Q: What does phonons alone in r2SCAN, at 300 K give for KCsCl (R3m, No. 160) (spin-orbit: if heavy)?
A: The phonon-limited electrical resistivity at 300 K (r2SCAN, including any spin-orbit correction) is 15.99 μΩ-cm and the electron λ_mfp (300 K, r2SCAN, any SOC correction applied) is 35.7 nm.

Task: estimate the phonons alone in r2SCAN, at 300 K result for NbVN (P4/nmm) (spin-orbit: if heavy).
Answer: phonon-limited electrical resistivity at 300 K (r2SCAN, including any spin-orbit correction) 19.23 μΩ-cm and electron λ_mfp (300 K, r2SCAN, any SOC correction applied) 5.8 nm

Q: What does phonons alone in r2SCAN, at 300 K give for NbYB₄ (P6/mmm, No. 191) (spin-orbit: if heavy)?
A: The phonon-limited electrical resistivity at 300 K (r2SCAN, including any spin-orbit correction) is 8.63 μΩ-cm and the electron λ_mfp (300 K, r2SCAN, any SOC correction applied) is 22.9 nm.

Task: estimate the phonons alone in r2SCAN, at 300 K result for Ti2CBr2 (P-3m1) (spin-orbit: if heavy).
Answer: phonon-limited electrical resistivity at 300 K (r2SCAN, including any spin-orbit correction) 42.35 μΩ-cm and electron MFP at 300 K 12.2 nm

Task: estimate the the Boltzmann equation for a metal (on r2SCAN's electron-phonon coupling, with PBEsol's spin-orbit correction) result for TlHf₃N (Cmcm, No. 63) (spin-orbit: if heavy).
Answer: phonon-limited electrical resistivity at 300 K (r2SCAN, including any spin-orbit correction) 37.27 μΩ-cm, phonon-limited electrical resistivity at 300 K in the lowest-resistivity direction 19.50 μΩ-cm, ratio of the resistivity along the least conductive direction to that along the most conductive 5.41, electron λ_mfp (300 K, r2SCAN, any SOC correction applied) 4.9 nm, Drude momentum relaxation time of electrons at 300 K in r2SCAN, with any spin-orbit coupling correction included 10.1 fs and ρ(300 K) for 8 nm × 8 nm wire (r2SCAN, SOC-corrected where applicable) 26.4 μΩ-cm

Q: What does phonons alone in r2SCAN, at 300 K give for Nb₂CAs MAX phase (spin-orbit: if heavy)?
A: The phonon-limited electrical resistivity at 300 K (r2SCAN, including any spin-orbit correction) is 18.09 μΩ-cm and the electron λ_mfp (300 K, r2SCAN, any SOC correction applied) is 7.3 nm.

Q: What does phonons alone in r2SCAN, at 300 K give for Sc₃Ca₂N₄ (R3̄m, No. 166) (spin-orbit: if heavy)?
A: The phonon-limited electrical resistivity at 300 K (r2SCAN, including any spin-orbit correction) is 6.68 μΩ-cm and the electron λ_mfp (300 K, r2SCAN, any SOC correction applied) is 100.5 nm.

Task: estimate the phonons alone in r2SCAN, at 300 K result for Al₃ZnLa (I4mm, No. 107) (spin-orbit: if heavy).
Answer: phonon-limited electrical resistivity at 300 K (r2SCAN, including any spin-orbit correction) 25.68 μΩ-cm and electron MFP at 300 K 11.1 nm

Task: estimate the phonons alone in r2SCAN, at 300 K result for Sc₄CaB₄ON₂ (P3̄m1, No. 164) (spin-orbit: if heavy).
Answer: phonon-limited electrical resistivity at 300 K (r2SCAN, including any spin-orbit correction) 26.02 μΩ-cm and electron λ_mfp (300 K, r2SCAN, any SOC correction applied) 9.9 nm

Task: estimate the phonons alone in r2SCAN, at 300 K result for Co₂NiSe₄ (Fd3̄m, No. 227) (spin-orbit: if heavy).
Answer: phonon-limited electrical resistivity at 300 K (r2SCAN, including any spin-orbit correction) 45.85 μΩ-cm and electron λ_mfp (300 K, r2SCAN, any SOC correction applied) 7.8 nm

Q: What does phonons alone in r2SCAN, at 300 K give for Ca2MgPd3 (R-3m) (spin-orbit: if heavy)?
A: The phonon-limited electrical resistivity at 300 K (r2SCAN, including any spin-orbit correction) is 8.62 μΩ-cm and the electron λ_mfp (300 K, r2SCAN, any SOC correction applied) is 20.7 nm.

Task: estimate the the Boltzmann equation for a metal (on r2SCAN's electron-phonon coupling, with PBEsol's spin-orbit correction) result for ZrGeSb (P4/nmm) (spin-orbit: if heavy).
Answer: phonon-limited electrical resistivity at 300 K (r2SCAN, including any spin-orbit correction) 24.75 μΩ-cm, phonon-limited electrical resistivity at 300 K in the lowest-resistivity direction 18.43 μΩ-cm, ratio of the resistivity along the least conductive direction to that along the most conductive 4.27, electron λ_mfp (300 K, r2SCAN, any SOC correction applied) 8.3 nm, Drude momentum relaxation time of electrons at 300 K in r2SCAN, with any spin-orbit coupling correction included 10.6 fs and ρ(300 K) for 8 nm × 8 nm wire (r2SCAN, SOC-corrected where applicable) 39.0 μΩ-cm

Task: estimate the phonons alone in r2SCAN, at 300 K result for In₃Ag₃Mg₈ (P4/mmm, No. 123) (spin-orbit: if heavy).
Answer: phonon-limited electrical resistivity at 300 K (r2SCAN, including any spin-orbit correction) 8.42 μΩ-cm and electron λ_mfp (300 K, r2SCAN, any SOC correction applied) 14.0 nm

Task: estimate the phonons alone in r2SCAN, at 300 K result for TiSc₄N₄ (I4/m, No. 87) (spin-orbit: if heavy).
Answer: phonon-limited electrical resistivity at 300 K (r2SCAN, including any spin-orbit correction) 30.54 μΩ-cm and electron λ_mfp (300 K, r2SCAN, any SOC correction applied) 7.8 nm

Q: What does phonons alone in r2SCAN, at 300 K give for CsCl-type AgLi (Pm3̄m, No. 221) (spin-orbit: if heavy)?
A: The phonon-limited electrical resistivity at 300 K (r2SCAN, including any spin-orbit correction) is 7.66 μΩ-cm and the electron λ_mfp (300 K, r2SCAN, any SOC correction applied) is 14.1 nm.

Q: What does the Boltzmann equation for a metal (on r2SCAN's electron-phonon coupling, with PBEsol's spin-orbit correction) give for Pt2AgCd (I4/mmm) (spin-orbit: if heavy)?
A: The phonon-limited electrical resistivity at 300 K (r2SCAN, including any spin-orbit correction) is 5.78 μΩ-cm, the lowest principal value of ρe-ph at 300 K from r2SCAN with any correction for spin-orbit interaction is 5.60 μΩ-cm, the ρ_max/ρ_min over directions (r2SCAN, SOC-corrected where applicable) is 1.10, the electron λ_mfp (300 K, r2SCAN, any SOC correction applied) is 19.3 nm, the Drude relaxation time at 300 K is 20.0 fs and the ρ(300 K) for 8 nm × 8 nm wire (r2SCAN, SOC-corrected where applicable) is 15.8 μΩ-cm.

Q: What does the Boltzmann equation for a metal (on r2SCAN's electron-phonon coupling, with PBEsol's spin-orbit correction) give for Bi₂InLa (P2₁/m, No. 11) (spin-orbit: if heavy)?
A: The phonon-limited electrical resistivity at 300 K (r2SCAN, including any spin-orbit correction) is 49.09 μΩ-cm, the lowest principal value of ρe-ph at 300 K from r2SCAN with any correction for spin-orbit interaction is 33.91 μΩ-cm, the ρ_max/ρ_min over directions (r2SCAN, SOC-corrected where applicable) is 10.85, the electron λ_mfp (300 K, r2SCAN, any SOC correction applied) is 7.0 nm, the Drude momentum relaxation time of electrons at 300 K in r2SCAN, with any spin-orbit coupling correction included is 9.5 fs and the ρ(300 K) for 8 nm × 8 nm wire (r2SCAN, SOC-corrected where applicable) is 62.7 μΩ-cm.

Task: estimate the phonons alone in r2SCAN, at 300 K result for AlB2-type titanium diboride (spin-orbit: if heavy).
Answer: phonon-limited electrical resistivity at 300 K (r2SCAN, including any spin-orbit correction) 6.69 μΩ-cm and electron λ_mfp (300 K, r2SCAN, any SOC correction applied) 37.8 nm

Q: What does phonons alone in r2SCAN, at 300 K give for Zr₃GeB₄ (P6̄m2, No. 187) (spin-orbit: if heavy)?
A: The phonon-limited electrical resistivity at 300 K (r2SCAN, including any spin-orbit correction) is 17.41 μΩ-cm and the electron λ_mfp (300 K, r2SCAN, any SOC correction applied) is 12.5 nm.

Q: What does phonons alone in r2SCAN, at 300 K give for NiMo₂P₃ (P6₃/mmc, No. 194) (spin-orbit: if heavy)?
A: The phonon-limited electrical resistivity at 300 K (r2SCAN, including any spin-orbit correction) is 21.64 μΩ-cm and the electron λ_mfp (300 K, r2SCAN, any SOC correction applied) is 10.8 nm.

Task: estimate the the Boltzmann equation for a metal (on r2SCAN's electron-phonon coupling, with PBEsol's spin-orbit correction) result for InMgAc₂ (Fm3̄m, No. 225) (spin-orbit: if heavy).
Answer: phonon-limited electrical resistivity at 300 K (r2SCAN, including any spin-orbit correction) 93.09 μΩ-cm, lowest principal value of ρe-ph at 300 K from r2SCAN with any correction for spin-orbit interaction 93.09 μΩ-cm, ρ_max/ρ_min over directions (r2SCAN, SOC-corrected where applicable) 1.00, electron λ_mfp (300 K, r2SCAN, any SOC correction applied) 5.4 nm, Drude momentum relaxation time of electrons at 300 K in r2SCAN, with any spin-orbit coupling correction included 7.9 fs and ρ(300 K) for 8 nm × 8 nm wire (r2SCAN, SOC-corrected where applicable) 137.9 μΩ-cm

Q: What does the Boltzmann equation for a metal (on r2SCAN's electron-phonon coupling, with PBEsol's spin-orbit correction) give for Al₄Hf₄C₇ (P3̄m1, No. 164) (spin-orbit: if heavy)?
A: The phonon-limited electrical resistivity at 300 K (r2SCAN, including any spin-orbit correction) is 29.42 μΩ-cm, the phonon-limited electrical resistivity at 300 K in the lowest-resistivity direction is 20.19 μΩ-cm, the ratio of the resistivity along the least conductive direction to that along the most conductive is 17.14, the electron λ_mfp (300 K, r2SCAN, any SOC correction applied) is 14.0 nm, the Drude momentum relaxation time of electrons at 300 K in r2SCAN, with any spin-orbit coupling correction included is 24.2 fs and the ρ(300 K) for 8 nm × 8 nm wire (r2SCAN, SOC-corrected where applicable) is 41.0 μΩ-cm.

Q: What does phonons alone in r2SCAN, at 300 K give for YAg3 (Pmmn) (spin-orbit: if heavy)?
A: The phonon-limited electrical resistivity at 300 K (r2SCAN, including any spin-orbit correction) is 16.23 μΩ-cm and the electron λ_mfp (300 K, r2SCAN, any SOC correction applied) is 11.2 nm.

Task: estimate the phonons alone in r2SCAN, at 300 K result for cubic perovskite NbBaO₃ (Pm3̄m, No. 221) (spin-orbit: if heavy).
Answer: phonon-limited electrical resistivity at 300 K (r2SCAN, including any spin-orbit correction) 10.04 μΩ-cm and electron λ_mfp (300 K, r2SCAN, any SOC correction applied) 16.0 nm